Calculated properties

Calculations on Ta3VO8 [Cm] with DFT (r2SCAN) yield an atomic volume of 13.1 Å³/atom.
Calculations on niobium iridium tetratelluride [P2/m] with r²SCAN+rVV10 yield a K0 of 31 GPa.